Task: estimate the r²SCAN+rVV10 result for the reaction O-H* + APTES → O-Si(OEt)2(C3H8N)* + EtOH (APTES = (3-aminopropyl)triethoxysilane) on a-SiO2 with a surface OH coverage of 4.1 per nm² (1.45 nm² cell) (remark: one patch of a glass that a learned potential made; the slab has a lower form).
Answer: QTAIM charge of the reacting H atom at the transition state 0.64 e and QTAIM charge of the reacting Si atom at the transition state 3.17 e

Q: What does r²SCAN+rVV10 give for the reaction N-H* + SiMe2(nOct)(NMe2) → N-SiMe2(nOct)* + HNMe2 (SiMe2(nOct)(NMe2) = (dimethylamino)dimethyl(octyl)silane) on a-Si3N4 with 4.3 NH2/nm² and 4.3 NH/nm² (2.33 nm² cell) (remark: one patch of a glass that a learned potential made; the slab has a lower form)?
A: The QTAIM charge of the reacting H atom at the transition state is 0.48 e and the QTAIM charge of the reacting Si atom at the transition state is 2.94 e.

Task: estimate the r²SCAN+rVV10 result for the reaction [C4H10O3P]H* + HfCl4 → [C4H10O3P]HfCl3* + HCl at a full inhibitor layer of butylphosphonic acid (bound by BuPO3H2 + OH* → PC4H10O3* + H2O; 3.4 per nm²), less one molecule per cell, on a-TiO2 with a surface OH coverage of 4.1 per nm² (1.46 nm² cell) (remark: an unconfirmed saddle; one patch of a glass that a learned potential made; the reference layer relaxed to a lower form).
Answer: QTAIM charge of the reacting H atom at the transition state 0.47 e, QTAIM charge of the reacting O atom at the transition state -1.50 e, QTAIM charge of the reacting Hf atom at the transition state 2.60 e and QTAIM charge of the reacting Cl atom at the transition state -0.49 e

Q: What does r²SCAN+rVV10 give for the reaction O-H* + Si(nPr)(OMe)3 → O-Si(nPr)(OMe)2* + MeOH (Si(nPr)(OMe)3 = trimethoxy(propyl)silane) on a-HfO2 with a surface OH coverage of 6.7 per nm² (1.19 nm² cell) (remark: one patch of a glass that a learned potential made)?
A: The QTAIM charge of the reacting H atom at the transition state is 0.64 e and the QTAIM charge of the reacting Si atom at the transition state is 3.22 e.

Task: estimate the r²SCAN+rVV10 result for the reaction O-H* + AlEt3 → O-AlEt2* + C2H6 (first ligand exchange) on hydroxylated monoclinic ZrO2(001), with 7.5 bridging OH per nm² (1.07 nm² cell).
Answer: qB(reacting H, TS) 0.44 e, qB(reacting Al, TS) 2.42 e and qB(reacting C, TS) -0.54 e